First-principles data

Formula & Space group & Functional & net magnetization [μ_B/atom] \\
\hline
NaCu2AcF8 & I422, #97 & r2SCAN+U & 0.0 \\
VCrCoPt & Pmmm & r2SCAN & 0.7 \\
Mn8O13F3 & P1, #1 & r2SCAN+U & 1.1 \\
Zr5Ni2Sb & I4/mcm, #140 & r2SCAN & 0.0 \\
Ce2AcUO8 & Pmmm, #47 & r2SCAN+U & 0.0 \\
LaCeO2I2 & P4mm, #99 & r2SCAN+rVV10 & 0.2 \\
ScMg2Sb & P4/mmm, #123 & r2SCAN & 0.0 \\
NiPd5Zn2 & Pbam, #55 & r2SCAN & 0.2 \\
FeHP2O7 & P21/c, #14 & r2SCAN+U & 0.0 \\
Rb4U3PuSe8 & R-3m, #166 & r2SCAN+rVV10 & 0.9 \\
Ti3NbCo & C2/m, #12 & r2SCAN & 0.1 \\
TlCu2TcCl8 & P-1, #2 & r2SCAN+rVV10 & 0.0 \\
Pu2SeF4 & R-3m, #166 & r2SCAN & 1.4 \\
NaCo(HCO2)3 & C2, #5 & r2SCAN+U & 0.0 \\
Ni5SbAs & P4/mmm, #123 & r2SCAN & 0.1 \\
RbBaMnO4 & Pnma, #62 & r2SCAN+U & 0.3 \\
Rb3Y2PaS6 & C2/m, #12 & r2SCAN+rVV10 & 0.0 \\
Rb2BaZn3F12 & R-3m, #166 & r2SCAN & 0.1 \\
Ba5Ga3 & I4/mcm & r2SCAN & 0.1 \\
VW3Cr4 & P4/mmm, #123 & r2SCAN & 0.1 \\
Chevrel-phase PuMo6Se8 & R-3 & r2SCAN & 0.0 \\
YMg6Ti & P4/mmm, #123 & r2SCAN & 0.0 \\
Ti2RhAu6 & C2/m, #12 & r2SCAN & 0.0 \\
Cs3GdF6 & I4/m, #87 & r2SCAN & 0.7 \\